Simulation summary

[transition-state theory on r²SCAN+rVV10] clean tungsten (110) surface, reaction HfCl4 → HfCl3* + Cl* at a full inhibitor layer of dichlorodimethylsilane (bound by SiMe2Cl2 → SiC2H6* + 2 Cl*; 2.0 per nm²), 1.48 nm² cell, gas at 10 Pa (remark: not checked against measurements; from a constrained structure, not a true saddle; the inhibitors move aside, over an unknown barrier; with estimated vibrations): kB T² d ln k/dT for the reaction from the adsorbed state at 250 °C = 0.29 eV, log10 of the prefactor of the reaction from the adsorbed state in s⁻¹ at 250 °C = 13.1, log10 of the first-order rate constant for reaction of the adsorbed species, in s⁻¹, at 250 °C = 10.3, common logarithm of the rate coefficient for the reverse process (per second) at 250 °C = 12.6, log10 of the forward turnover frequency in s⁻¹ at 250 °C, neglecting the reverse reaction = 4.1